Computed values

cubic Y2O3, Ca(Y)-Zr(Y), charge -1, spin 1/2, on the Y site with 6 O at a mean 2.28 Å and the Y site with 6 O at a mean 2.28 Å, about C1 symmetry, nucleus: O with 1 Zr at 2.15 Å and 3 Y at 2.24 to 2.34 Å, 2.15 Å from the atom with the most spin
functional: r2SCAN on HSE06 geometries
e²qQ/h for ¹⁷O: -0.98 MHz
atomic spin population (Voronoi partitioning): 0.078 electrons